Calculated properties

With PET-OMAD-S (machine-learned potential), we obtain for tetragonal HfZrPt₂GaBi (I-4, No. 82) an E_form of -0.84 eV/atom.